{"compound": "wet-etch reaction in which liquid water breaks the Si-Si bond of silicon modeled as a Si(OH)3-SiH(SiH3)2 cluster", "system": "extra explicit H2O: 3, medium: pure water, mechanism: associative", "method": "ωB97M-V/C-PCM//B3LYP-D4", "remark": "this method missed its lab check; the change with temperature is unreliable", "log10 of the Eyring rate constant per bond (s⁻¹) in pure water at 80 °C": -2.3, "log10 of the Eyring rate constant per bond (s⁻¹) in pure water at 160 °C": -1.3}
{"compound": "BMe3 adsorbed on bare monoclinic HfO2(-111)", "system": "molecular adsorption, coverage 0.76 nm⁻²", "method": "r2SCAN+rVV10", "remark": "not checked against measurements", "adsorption energy, defined as E(adsorbate/surface) − E(surface) − E(free adsorbate) [eV]": -1.38}